monoclinic HfO2 (P21/c, no. 14), substitutional indium on the hafnium site next to substitutional lutetium on the hafnium site (InHf–LuHf), charge -1, spin 1/2, about C1 symmetry, nucleus: O with 3 Hf at 2.05 to 2.15 Å, 2.65 Å from the atom with the most spin by r2SCAN on HSE06 geometries (remark: this charge is never the stable one; in a test radical the isotropic part was over 25% off the all-electron value) => isotropic part of the ¹⁷O hyperfine tensor -19.5 MHz, axial component of the ¹⁷O hyperfine tensor, (A∥ − A_iso)/2 -16.9 MHz
baddeleyite (ZrO2), substitutional strontium on the zirconium site (SrZr), charge -1, spin 1/2, about C1 symmetry, nucleus: O with 2 Zr at 2.04 to 2.11 Å, 1 O at 2.09 Å and 1 Sr at 2.38 Å, with the most spin by hybrid DFT (HSE06) (remark: this charge is never the stable one) => isotropic part of the ¹⁷O hyperfine tensor -54.3 MHz, axial component of the ¹⁷O hyperfine tensor, (A∥ − A_iso)/2 -90.4 MHz, ¹⁷O quadrupole coupling constant -9.18 MHz, quadrupole asymmetry parameter 0.26, Voronoi spin population of the atom 0.559 electrons, PAW-sphere s spin population of the atom 0.010 electrons
ordered Hf0.5Zr0.5O2 (Pc, no. 7), substitutional aluminum on the hafnium site next to substitutional tungsten on the hafnium site (AlHf–WHf), polar orthorhombic phase, Hf and Zr in alternate (001) planes, charge 0, spin 1/2, about C1 symmetry, nucleus: O with 1 Al at 2.07 Å, 2 Zr at 2.16 to 2.35 Å and 1 W at 2.23 Å, 2.23 Å from the atom with the most spin by PBEsol on HSE06 geometries => isotropic part of the ¹⁷O hyperfine tensor -0.46 MHz, axial component of the ¹⁷O hyperfine tensor, (A∥ − A_iso)/2 -4.22 MHz, ¹⁷O quadrupole coupling constant -1.30 MHz, Voronoi spin population of the atom 0.033 electrons
ZrSiO4 (I41/amd), P on Si's site, charge 0, spin 1/2, about Cs symmetry, nucleus: O with 1 P at 1.55 Å and 2 Zr at 2.24 to 2.35 Å, 4.35 Å from the atom with the most spin, mean of 2 alike by DD-PBE0 on HSE06 geometries (remark: this charge is never the stable one) => isotropic part of the ¹⁷O hyperfine tensor -2.64 MHz, axial component of the ¹⁷O hyperfine tensor, (A∥ − A_iso)/2 -0.19 MHz, ¹⁷O quadrupole coupling constant -5.55 MHz, Voronoi spin population of the atom 0.001 electrons
alpha-Al2O3 (R-3c, no. 167), substitutional vanadium on the aluminum site, charge +1, spin 1/2, about C1 symmetry, nucleus: O with 1 V at 1.80 Å and 3 Al at 1.91 to 2.07 Å, 1.8 Å from the atom with the most spin by r2SCAN on HSE06 geometries (remark: in a test radical the isotropic part was over 25% off the all-electron value) => isotropic part of the ¹⁷O hyperfine tensor 6.58 MHz, axial component of the ¹⁷O hyperfine tensor, (A∥ − A_iso)/2 1.22 MHz
beta-Ga2O3, substitutional aluminum on the gallium site next to substitutional zinc on the gallium site (AlGa–ZnGa), charge 0, spin 1/2, on the Ga site with 4 O at a mean 1.84 Å and the Ga site with 6 O at a mean 2.00 Å, about C1 symmetry, nucleus: O with 1 Ga at 1.91 Å, 1 Al at 1.96 Å and 1 Zn at 2.03 Å, with the most spin by r2SCAN on HSE06 geometries (remark: in a test radical the isotropic part was over 25% off the all-electron value) => isotropic part of the ¹⁷O hyperfine tensor -91.0 MHz, axial component of the ¹⁷O hyperfine tensor, (A∥ − A_iso)/2 -97.0 MHz
wurtzite ZnO (P63mc, no. 186), substitutional silver on the zinc site next to substitutional silicon on the zinc site (AgZn–SiZn), charge +2, spin 1/2, about C1 symmetry, nucleus: O with 3 Zn at 1.95 to 2.00 Å and 1 Ag at 2.13 Å, 2.13 Å from the atom with the most spin by DD-PBE0 on HSE06 geometries => isotropic part of the ¹⁷O hyperfine tensor -49.3 MHz, axial component of the ¹⁷O hyperfine tensor, (A∥ − A_iso)/2 -40.2 MHz, ¹⁷O quadrupole coupling constant -4.29 MHz, Voronoi spin population of the atom 0.242 electrons